Relaxed structures from a DFT study of an O vacancy near the interface of Al2O3 on 4H-SiC(0001)

They can include metastable forms and reference structures, such as a clean host or a free molecule. Learned potentials proposed many of the starting structures, and made any amorphous part.

A reaction's end (Al50C75H5O80Si75, charge +1), relaxed in HSE06:
285
Lattice="11.0974 0 0 -0.4268 11.0892 0 0.2194 0.2714 24.2736" pbc="T T T"
C 8.164 0.797 0.131
C 10.311 3.091 0.244
C 7.295 3.743 0.227
C 4.264 4.436 0.183
C 6.478 6.658 0.228
C 0.423 8.207 0.198
C 5.579 9.63 0.184
C 0.04 0.111 0.296
C 5.158 1.518 0.314
C 3.422 7.513 0.265
C 8.675 8.919 0.251
C 2.558 10.481 0.255
C 2.193 2.341 0.37
C 1.279 5.248 0.395
C 9.448 5.978 0.432
Si 6.47 0.269 0.815
Si 8.591 2.525 0.808
Si 4.729 6.191 0.773
Si 6.888 8.405 0.8
Si 0.443 1.845 0.886
Si 5.589 3.268 0.857
Si 7.719 5.448 0.914
Si 1.695 7.023 0.878
Si 3.907 9.211 0.89
Si 0.846 9.908 0.865
Si 8.997 10.69 0.858
Si 3.472 1.075 0.975
Si 2.62 4.058 1.013
Si 9.903 7.701 0.993
Si 10.695 4.748 1.08
C 6.457 0.302 2.727
C 8.588 2.526 2.732
C 4.725 6.229 2.705
C 6.897 8.443 2.714
C 3.459 1.061 2.819
C 0.479 1.81 2.776
C 5.59 3.272 2.755
C 7.721 5.474 2.794
C 1.742 6.977 2.778
C 9.871 7.711 2.843
C 3.876 9.212 2.764
C 0.897 9.931 2.76
C 9.009 10.672 2.753
C 2.606 4.028 2.853
C 10.706 4.748 2.901
Si 1.742 0.562 3.414
Si 9.858 1.307 3.398
Si 6.881 2.032 3.371
Si 3.901 2.792 3.438
Si 8.984 4.239 3.442
Si 6.007 5.001 3.393
Si 3.037 5.766 3.419
Si 8.15 7.208 3.412
Si 5.174 7.954 3.355
Si 2.173 8.702 3.407
Si 10.287 9.447 3.417
Si 7.306 10.167 3.379
Si 4.332 10.916 3.41
Si 0.9 3.514 3.468
Si 0.052 6.487 3.468
C 1.753 0.561 5.301
C 9.864 1.308 5.295
C 6.876 2.037 5.275
C 3.896 2.784 5.317
C 0.906 3.515 5.339
C 8.999 4.252 5.324
C 6.013 5.004 5.288
C 3.038 5.75 5.309
C 0.053 6.481 5.34
C 8.152 7.218 5.301
C 5.17 7.957 5.264
C 2.182 8.697 5.3
C 10.293 9.446 5.303
C 7.304 10.169 5.277
C 4.32 10.914 5.295
Si 6.454 0.311 5.912
Si 3.464 1.054 5.923
Si 0.475 1.789 5.936
Si 8.574 2.528 5.929
Si 5.608 3.278 5.92
Si 2.616 4.02 5.939
Si 10.715 4.75 5.947
Si 7.723 5.494 5.927
Si 4.746 6.24 5.924
Si 1.76 6.975 5.946
Si 9.861 7.718 5.931
Si 6.872 8.45 5.917
Si 3.894 9.188 5.919
Si 0.904 9.926 5.93
Si 9.007 10.671 5.918
C 6.447 0.309 7.797
C 3.466 1.057 7.805
C 0.483 1.787 7.818
C 8.574 2.53 7.815
C 5.615 3.283 7.806
C 2.618 4.017 7.823
C 10.719 4.749 7.828
C 7.736 5.501 7.808
C 4.75 6.239 7.813
C 1.761 6.965 7.83
C 9.866 7.72 7.807
C 6.871 8.45 7.806
C 3.892 9.189 7.815
C 0.911 9.917 7.813
C 9.008 10.671 7.803
Si 8.143 0.801 8.436
Si 5.179 1.553 8.419
Si 2.194 2.289 8.443
Si 10.287 3.014 8.432
Si 4.331 4.51 8.437
Si 9.441 6 8.447
Si 8.578 8.944 8.438
Si 2.612 10.427 8.448
Si 10.725 11.144 8.432
Si 7.317 3.791 8.455
Si 1.331 5.238 8.461
Si 6.461 6.724 8.454
Si 3.467 7.465 8.453
Si 0.476 8.192 8.452
Si 5.598 9.678 8.458
C 8.125 0.794 10.332
C 5.181 1.567 10.291
C 10.278 2.999 10.31
C 4.336 4.503 10.332
C 9.461 6.015 10.32
C 6.468 6.72 10.339
C 0.487 8.18 10.349
C 8.575 8.95 10.316
C 10.732 11.13 10.315
C 2.201 2.295 10.353
C 7.332 3.811 10.374
C 1.331 5.219 10.369
C 3.46 7.461 10.351
C 5.59 9.674 10.37
C 2.613 10.441 10.353
Si 0.478 1.776 10.895
Si 8.567 2.513 10.89
Si 5.631 3.28 10.91
Si 2.633 4.017 10.938
Si 10.689 4.735 10.942
Si 4.767 6.235 10.94
Si 9.004 10.666 10.9
Si 6.411 0.317 10.972
Si 3.492 1.082 10.95
Si 7.788 5.56 11.034
Si 1.757 6.936 10.963
Si 9.861 7.737 10.959
Si 6.878 8.437 10.997
Si 3.88 9.185 10.951
Si 0.912 9.9 10.95
H 0.496 1.73 12.373
H 4.734 6.205 12.432
O 10.569 4.648 12.526
O 9.091 10.736 12.538
O 6.199 0.404 12.612
O 3.635 1.178 12.63
O 8.467 2.434 12.558
O 5.632 3.198 12.587
O 2.8 4.029 12.622
O 1.847 6.892 12.63
O 9.754 7.911 12.616
O 6.916 8.306 12.596
O 3.756 9.284 12.607
O 0.903 9.714 12.601
O 7.991 5.733 12.664
Al 4.056 2.922 13.526
Al 8.108 7.428 13.546
Al 4.264 10.867 13.48
Al 2.063 8.512 13.642
Al 6.917 2.315 13.71
Al 9.37 4.065 13.662
Al 10.148 9.443 13.677
Al 9.567 1.037 13.751
Al 2.571 5.421 13.916
O 10.333 2.599 14.173
O 10.442 11.101 14.451
O 7.966 1.016 14.604
O 5.115 1.912 14.618
O 7.736 3.747 14.563
O 8.703 8.89 14.624
O 2.751 10.136 14.608
O 3.944 4.384 14.726
O 2.907 7.086 14.716
O 0.518 8.847 14.78
O 1.284 4.524 14.949
Al 1.064 10.96 14.86
O 1.985 1.592 14.961
Al 0.717 2.772 15.076
O 9.769 5.197 15.06
O 5.192 10.431 15.123
O 7.632 6.809 15.249
Al 7.946 5.113 15.682
Al 6.696 11.174 15.785
Al 0.161 5.48 15.946
Al 3.861 9.593 16.038
Al 4.731 1.379 16.241
Al 8.159 8.357 16.219
Al 4.435 4.391 16.411
Al 2.853 7.156 16.47
O 0.988 6.892 16.575
Al 0.405 8.616 16.597
O 10.967 2.397 16.698
O 0.581 10.638 16.673
O 6.214 4.372 16.753
O 4.543 7.994 16.834
O 6.391 1.377 16.882
O 2.332 8.878 16.867
O 7.411 10.029 16.925
O 3.527 11.088 17.02
O 9.727 8.434 17.131
O 4.057 2.775 17.151
O 8.825 4.996 17.301
O 3.246 5.531 17.267
Al 0.354 0.968 17.548
O 0.336 4.732 17.616
Al 6.833 2.94 17.672
O 7.284 7.434 17.745
Al 10.02 3.598 17.755
Al 2.002 10.458 17.817
O 8.52 2.592 18.043
Al 5.611 7.755 18.23
O 1.926 1.114 18.359
Al 1.865 5.184 18.411
Al 8.519 6.328 18.373
Al 3.313 2.153 18.62
O 0.564 8.949 18.653
Al 7.129 10.284 18.703
O 10.421 0.376 18.903
Al 9.92 8.738 18.935
O 5.561 9.458 18.934
O 2.342 3.565 19.225
O 10.504 2.862 19.37
O 6.121 3.42 19.357
O 9.788 7.025 19.373
O 2.641 10.028 19.375
O 7.422 0.792 19.538
O 4.601 1.152 19.505
Al 9.087 1.617 19.46
O 5.334 6.435 19.534
O 8.311 9.323 19.568
O 1.714 6.437 19.702
Al 4.285 10.414 19.714
O 8.054 5.414 19.797
Al 1.819 8.381 19.828
Al 6.392 5.067 19.985
Al 0.953 2.922 20.159
Al 5.875 2.038 20.482
O 3.461 8.184 20.546
Al 10.605 11.302 20.635
Al 9.39 6.201 20.942
O 1.389 1.344 21.038
O 10.258 9.608 20.985
Al 4.422 6.909 21.092
O 9.614 1.134 21.23
O 0.698 4.214 21.267
Al 8.536 9.176 21.42
Al 1.496 5.84 21.462
O 1.4 8.943 21.526
O 4.497 10.345 21.485
O 4.365 2.563 21.592
O 3.408 5.496 21.625
O 10.968 6.807 21.727
O 8.277 7.385 21.68
O 7.192 2.317 21.782
O 6.408 5.127 21.814
O 5.746 7.88 21.854
O 7.268 10.339 21.941
O 9.223 4.666 22.032
Al 2.926 1.45 22.106
Al 3.02 9.328 22.053
Al 8.26 0.917 22.399
Al 7.63 3.938 22.545
Al -0.021 8.489 22.517
Al 5.754 9.588 22.504
Al 3.908 4.078 22.637
Al 6.887 6.78 22.578
Al 10.828 4.26 22.786
O 2.622 10.966 23.013
O 3.551 8.045 23.117
O 9.362 9.166 23.126
O 2.565 2.814 23.177
O 1.219 5.31 23.259
H 0.239 0.402 23.473
H 5.356 1.784 23.494
H 9.718 6.298 23.618

A reaction's end (Al50C75H5O80Si75, charge +1), relaxed in HSE06:
285
Lattice="11.0974 0 0 -0.4268 11.0892 0 0.2194 0.2714 24.2736" pbc="T T T"
C 11.059 0.074 0.019
C 8.113 0.805 0.16
C 10.279 3.084 0.203
C 7.273 3.757 0.23
C 4.253 4.439 0.195
C 6.459 6.672 0.25
C 0.363 8.194 0.161
C 5.547 9.633 0.197
C 2.537 10.469 0.243
C 5.13 1.517 0.326
C 3.397 7.508 0.255
C 2.179 2.329 0.358
C 1.257 5.229 0.358
C 9.415 5.983 0.433
C 8.546 8.927 0.505
Si 6.433 0.27 0.84
Si 0.402 1.798 0.78
Si 8.561 2.534 0.808
Si 4.705 6.19 0.782
Si 0.788 9.929 0.772
Si 5.569 3.27 0.864
Si 7.691 5.453 0.932
Si 1.664 7.007 0.853
Si 6.79 8.402 0.909
Si 3.869 9.206 0.895
Si 8.959 10.738 0.901
Si 3.444 1.064 0.985
Si 2.597 4.048 1.003
Si 10.669 4.737 1.048
Si 9.861 7.686 1.034
C 6.427 0.299 2.743
C 0.449 1.787 2.711
C 8.565 2.529 2.73
C 4.699 6.226 2.713
C 0.853 9.932 2.7
C 3.434 1.052 2.822
C 5.568 3.269 2.76
C 2.582 4.022 2.842
C 7.696 5.475 2.806
C 1.71 6.969 2.755
C 6.839 8.436 2.784
C 3.845 9.204 2.768
C 8.991 10.69 2.776
C 10.683 4.738 2.876
C 9.851 7.699 2.87
Si 1.709 0.554 3.387
Si 9.841 1.317 3.399
Si 6.858 2.032 3.378
Si 3.876 2.786 3.435
Si 0.874 3.496 3.433
Si 8.963 4.238 3.44
Si 5.98 4.997 3.401
Si 3.009 5.758 3.412
Si 8.12 7.203 3.435
Si 5.126 7.946 3.393
Si 2.134 8.702 3.379
Si 10.266 9.448 3.415
Si 7.276 10.171 3.4
Si 4.302 10.908 3.419
Si 0.031 6.471 3.468
C 1.726 0.555 5.281
C 9.845 1.311 5.292
C 6.855 2.034 5.279
C 3.873 2.779 5.312
C 0.883 3.503 5.313
C 8.979 4.249 5.32
C 5.989 5.001 5.293
C 3.013 5.745 5.301
C 0.033 6.469 5.335
C 8.128 7.213 5.313
C 5.135 7.951 5.287
C 2.15 8.694 5.279
C 10.271 9.443 5.298
C 7.283 10.169 5.288
C 4.296 10.907 5.3
Si 6.43 0.309 5.918
Si 3.437 1.05 5.917
Si 0.456 1.784 5.929
Si 8.554 2.527 5.929
Si 5.585 3.273 5.922
Si 2.59 4.013 5.929
Si 10.696 4.739 5.939
Si 7.7 5.488 5.931
Si 4.718 6.231 5.931
Si 1.737 6.97 5.938
Si 9.842 7.713 5.927
Si 6.846 8.446 5.925
Si 3.861 9.183 5.923
Si 0.881 9.923 5.922
Si 8.988 10.672 5.917
C 6.425 0.304 7.8
C 3.444 1.054 7.8
C 0.466 1.784 7.809
C 8.554 2.525 7.813
C 5.594 3.276 7.806
C 2.597 4.011 7.814
C 10.703 4.741 7.818
C 7.716 5.494 7.806
C 4.728 6.231 7.816
C 1.744 6.96 7.82
C 9.848 7.716 7.8
C 6.849 8.446 7.808
C 3.866 9.185 7.815
C 0.893 9.915 7.804
C 8.989 10.669 7.798
Si 8.122 0.796 8.437
Si 5.157 1.548 8.422
Si 2.176 2.285 8.442
Si 10.268 3.008 8.428
Si 4.31 4.503 8.437
Si 9.424 5.993 8.436
Si 0.46 8.187 8.442
Si 8.559 8.941 8.432
Si 2.593 10.425 8.446
Si 10.707 11.142 8.423
Si 7.298 3.785 8.455
Si 1.315 5.234 8.454
Si 6.441 6.718 8.454
Si 3.447 7.46 8.453
Si 5.575 9.671 8.459
C 8.104 0.788 10.334
C 5.164 1.56 10.294
C 10.26 2.993 10.303
C 4.319 4.497 10.33
C 9.447 6.008 10.305
C 6.453 6.713 10.336
C 3.444 7.455 10.349
C 0.476 8.174 10.332
C 8.56 8.946 10.306
C 10.715 11.127 10.301
C 2.186 2.292 10.353
C 7.316 3.806 10.369
C 1.318 5.216 10.361
C 5.57 9.664 10.368
C 2.599 10.439 10.35
Si 0.461 1.77 10.89
Si 8.549 2.509 10.89
Si 5.616 3.276 10.91
Si 2.618 4.014 10.944
Si 10.677 4.731 10.929
Si 4.752 6.23 10.938
Si 9.85 7.731 10.937
Si 0.896 9.896 10.931
Si 8.989 10.663 10.893
Si 6.389 0.303 10.978
Si 3.477 1.08 10.957
Si 7.776 5.555 11.027
Si 1.743 6.931 10.962
Si 6.864 8.431 10.992
Si 3.861 9.178 10.952
H 0.478 1.719 12.366
H 4.723 6.203 12.429
O 10.569 4.652 12.511
O 9.088 10.738 12.528
O 6.166 0.356 12.615
O 3.628 1.179 12.638
O 8.451 2.435 12.555
O 5.624 3.2 12.582
O 2.789 4.032 12.625
O 1.847 6.891 12.628
O 9.755 7.905 12.588
O 6.911 8.303 12.591
O 3.725 9.276 12.614
O 0.888 9.709 12.573
O 7.989 5.732 12.652
Al 4.05 2.932 13.54
Al 8.122 7.429 13.526
Al 4.229 10.865 13.484
Al 2.07 8.516 13.626
Al 10.174 9.449 13.634
Al 9.569 1.04 13.743
Al 6.912 2.349 13.734
Al 9.38 4.074 13.654
Al 2.568 5.426 13.93
O 10.337 2.604 14.152
O 10.464 11.107 14.423
O 7.964 1.022 14.598
O 5.157 1.971 14.631
O 7.751 3.763 14.562
O 8.733 8.885 14.587
O 2.735 10.158 14.619
O 3.946 4.396 14.723
O 2.919 7.094 14.725
O 0.524 8.817 14.718
O 2.006 1.638 14.926
Al 1.072 11.024 14.889
O 1.282 4.529 14.96
O 9.782 5.218 15.034
Al 0.711 2.78 15.077
O 7.636 6.818 15.232
O 5.13 10.54 15.207
Al 7.973 5.128 15.674
Al 6.722 11.186 15.803
Al 0.155 5.468 15.969
Al 3.801 9.651 16.106
Al 4.78 1.348 16.229
Al 8.179 8.361 16.177
Al 4.449 4.365 16.408
Al 2.867 7.151 16.483
Al 0.429 8.606 16.48
O 0.989 6.886 16.568
O 10.955 2.385 16.668
O 0.545 10.649 16.671
O 6.229 4.373 16.758
O 6.436 1.384 16.921
O 4.53 8.065 16.907
O 2.287 8.879 16.86
O 7.445 9.992 16.87
O 4.057 2.744 17.123
O 9.784 8.413 17.056
O 3.418 11.165 17.059
O 8.882 5.01 17.273
O 3.265 5.513 17.259
Al 0.143 0.916 17.592
O 0.36 4.703 17.644
Al 6.855 2.969 17.706
O 7.358 7.456 17.737
Al 10.056 3.556 17.775
Al 1.881 10.431 17.909
O 8.516 2.713 18.201
Al 5.697 7.844 18.244
O 9.818 0.27 18.44
Al 1.92 5.092 18.416
Al 8.567 6.323 18.351
O 1.765 1.055 18.5
Al 3.285 2.025 18.538
O 0.599 9.04 18.738
Al 7.435 10.403 18.671
Al 9.974 8.715 18.801
O 5.78 9.537 18.933
O 2.393 3.471 19.217
O 10.645 2.618 19.294
O 9.852 7.031 19.335
O 2.799 9.953 19.308
O 6.133 3.45 19.37
O 4.624 1.155 19.491
Al 9.156 1.562 19.503
O 5.425 6.465 19.524
O 8.507 9.319 19.645
O 7.437 0.837 19.657
O 1.787 6.394 19.667
Al 4.425 10.433 19.653
O 8.107 5.446 19.797
Al 1.938 8.349 19.779
Al 6.445 5.082 19.976
Al 1.044 2.728 20.16
Al 5.948 2.026 20.448
O 3.569 8.139 20.521
Al 9.433 6.219 20.913
Al 4.516 6.874 21.086
O 0.718 4.127 21.198
O 1.471 1.352 21.312
O 9.7 1.204 21.418
Al 1.564 5.74 21.396
Al 8.596 9.223 21.426
O 4.567 10.347 21.449
O 1.523 8.902 21.451
O 4.468 2.554 21.616
O 3.469 5.462 21.605
O 10.341 9.791 21.588
O -0.048 6.768 21.664
O 8.381 7.428 21.722
O 7.211 2.37 21.808
O 6.454 5.184 21.814
O 5.81 7.901 21.865
O 7.31 10.374 21.941
O 9.248 4.694 22.019
Al 3.131 9.303 21.984
Al 11.18 0.415 22.118
Al 3.09 1.447 22.153
Al 8.223 0.974 22.423
Al 0.202 8.377 22.441
Al 7.652 3.975 22.548
Al 5.806 9.608 22.504
Al 3.978 4.067 22.64
Al 6.952 6.819 22.598
Al 10.848 4.215 22.723
O 2.712 10.929 23.01
O 3.565 8.026 23.106
O 2.671 2.815 23.196
O 1.228 5.261 23.214
H 9.766 9.847 23.308
O 9.08 9.163 23.362
H 5.359 1.781 23.506
H 9.684 6.306 23.619
